First-principles data

With r2SCAN+rVV10 with HSE06 band edges, we obtain for interstitial Al in gamma-InSe (space group R3m) (in the growth that favours it most, with chemical potentials relative to the elements of -0.72 eV for Al) (remark: a lower state may be missing; an unsure finite-size correction; not checked against measurements) an E_f(q = +3, EF = E_VBM) of 0.81 eV. With RPBE, we obtain for AsH3 on clean Rh(111) (coverage 1.01 per nm², reacted: split into As (on Rh) and 3 × H (on Rh), 3 As-H bonds opened) (remark: the same calculation in r2SCAN+rVV10 missed its lab check; other products may be lower) a reaction energy for chemisorption from the gas, with reaction at the surface (negative = exothermic) of -3.27 eV. With HSE06 (partly with r2SCAN force constants) + T-matrix and Boltzmann transport, we obtain for Ga on C's site in 4H-SiC (space group P63mc) (4H polytype, hexagonal (h) C site, charge +1, 2 unpaired electrons, no free-carrier scattering, 1e20 defects/cm³, averaged over directions) (remark: the same calculation in r2SCAN missed its lab check on dopants that give free carriers; leaves out scattering by the defect's spin or reorientation; from a small supercell, whose images affect the defect strongly) a κL (300 K, defect mass perturbation only) of 218 W m⁻¹ K⁻¹. With transition-state theory on r2SCAN+rVV10 (no better than guessing on published processes), we obtain for the initial uptake of Mo(CO)6 after the inhibitor pivalic acid (100 Pa; a full layer wherever it stays) on pair of bare Mo(110) and, as its reference, amorphous SiO2 with 4.1 OH/nm² (under 10 Pa of precursor) (remark: this method missed its lab check on sticking probabilities; first steps on ideal surfaces, not a film's selectivity; one patch of a glass that a learned potential made; the limits are for a further step that takes 1 s or no time; the slab has a lower form; this approach missed its lab check on selectivity; uptake on Mo(110) is rough) a lower limit of log10 of the uptake-rate ratio Mo(110)/SiO2 at 150 °C of -9.3 and an upper limit of log10 of the uptake rate on Mo(110) over that on SiO2 at 150 °C of 3.5.